According to HSE06 on r2SCAN+rVV10 geometries, brookite TiO2 with 2 Al for Ti and 2 Sb for Ti in 8 formula units (stress-free, lowest-energy arrangement identified) (remark: the same calculation in r2SCAN+rVV10 missed its lab check; these methods wrongly put other TiO2 phases below rutile; the brookite cell's phonons weren't tested) has a ΔE vs. rutile of 69.8 meV per formula unit. According to DFT (PBEsol), TiO2 (α-PbO2 prototype, 8 f.u.) with 2 Al-for-Ti and 1 Mo-for-Ti substitutions (stress-free, lowest-energy arrangement identified) (remark: the same calculation in r2SCAN+rVV10 missed its lab check; these methods wrongly put other TiO2 phases below rutile; the α-PbO2-type cell's phonons weren't tested) has a ΔE vs. rutile of -44.6 meV per formula unit. According to HSE06 on r2SCAN+rVV10 geometries, a brookite cell of 8 TiO2 units with cerium on 3 of its titanium sites (single quasi-random supercell, zero stress) (remark: the same calculation in r2SCAN+rVV10 missed its lab check; the brookite cell is partly reconstructed; these methods wrongly put other TiO2 phases below rutile; the brookite cell's phonons weren't tested) has a ΔE vs. rutile of -155.1 meV per formula unit. According to HSE06 on r2SCAN+rVV10 geometries, the α-PbO2-type polymorph of TiO2 with 1 Ba-for-Ti and 2 F-for-O substitutions in 16 f.u. (stress-free, lowest-energy arrangement identified) (remark: the same calculation in r2SCAN+rVV10 missed its lab check; the rutile cell is partly reconstructed; the rutile cell can't hold a distortion that may lower it; the α-PbO2-type cell is partly reconstructed; these methods wrongly put other TiO2 phases below rutile; the α-PbO2-type cell's phonons weren't tested) has a ΔE vs. rutile of -62.8 meV per formula unit. According to DFT-LDA, anatase TiO2:Sc,H (1 Sc replacing Ti, 1 interstitial H, 16-formula-unit cell) (stress-free, lowest-energy arrangement identified) (remark: the same calculation in r2SCAN+rVV10 missed its lab check; the rutile cell can't hold a distortion that may lower it; these methods wrongly put other TiO2 phases below rutile) has a ΔE vs. rutile of -23.7 meV per formula unit. At the DFT (PBEsol) level, TiO2 (α-PbO2 prototype, 8 f.u.) with 4 In-for-Ti and 4 Sb-for-Ti substitutions (stress-free, lowest-energy arrangement identified) (remark: the same calculation in r2SCAN+rVV10 missed its lab check; these methods wrongly put other TiO2 phases below rutile; the α-PbO2-type cell's phonons weren't tested) shows a ΔE vs. rutile of -16.4 meV per formula unit. At the r2SCAN+rVV10 level, Zr-doped anatase TiO2 (6 Zr replacing Ti per 8 f.u.) (single quasi-random supercell, zero stress) (remark: this method missed its lab check; these methods wrongly put other TiO2 phases below rutile) shows a ΔE vs. rutile of 3.8 meV per formula unit. According to DFT-LDA, anatase-phase TiO2 with 1 Ti replaced by In and 1 O replaced by F in a cell of 8 formula units (stress-free, lowest-energy arrangement identified) (remark: the same calculation in r2SCAN+rVV10 missed its lab check; these methods wrongly put other TiO2 phases below rutile) has a ΔE vs. rutile of 7.8 meV per formula unit.